## α-cristobalite SiO2(101) with 4.9 NH2 per nm², etch step (*O)3Si(NH2) + HF(g) + H2O(g) → (*O)3SiF + H2O(g) + NH3(g) (HF replacing NH2, with H2O as the proton's relay), 1.63 nm² cell
HSE06-D3(BJ)//r2SCAN+rVV10 with a CCSD(T) cluster correction results
remark: r2SCAN+rVV10 missed its lab check on barriers; the surface is metastable, as it has a lower form
activation energy Ea with respect to the adsorbed reactant state: 0.92 eV
ETS (relative to separated reactants): -0.24 eV
reverse activation barrier with respect to the adsorbed final state: 1.27 eV
overall energy barrier (largest increase from any state to a subsequent one, including desorption): 0.92 eV

## monoclinic hafnium oxide (P2_1/c, monoclinic), defect pair of lanthanum replacing hafnium and carbon replacing oxygen, charge 0, spin 1/2, on the O site with 4 Hf at a mean 2.20 Å, about C1 symmetry, nucleus: Hf with 6 O at 2.02 to 2.21 Å and 1 C at 2.49 Å, 2.49 Å from the atom with the most spin
HSE06 results
remark: the isotropic part lacks core polarization
A_iso(¹⁷⁷Hf): 80.6 MHz
¹⁷⁷Hf anisotropic hyperfine parameter b (A∥ = a + 2b): 12.0 MHz